We ran ωB97M-V//ωB97X-D3(BJ) on gaseous ReMe3 (name: trimethylrhenium) (remark: the singlet is spin-contaminated, so the true gap is probably about twice this) and found that its Eel(S = 0) − Eel(S = 1) is 0.37 eV.

We ran ωB97M-V//ωB97X-D3(BJ) on gaseous RhCp(OH2) (name: aqua(cyclopentadienyl)rhodium) (remark: the singlet is spin-contaminated, so the true gap is probably about twice this) and found that its Eel(S = 0) − Eel(S = 1) is 0.24 eV.

We ran ωB97M-V//ωB97X-D3(BJ) on gaseous BiO⁻ (triplet, anion of: bismuth monoxide) (remark: the singlet is spin-contaminated, so the true gap is probably about twice this) and found that its Eel(S = 0) − Eel(S = 1) is 0.20 eV.

We ran ωB97M-V//ωB97X-D3(BJ) on gaseous Ir(OH) (name: hydroxoiridium) (remark: the singlet is spin-contaminated, so the true gap is probably about twice this) and found that its Eel(S = 0) − Eel(S = 1) is 0.32 eV.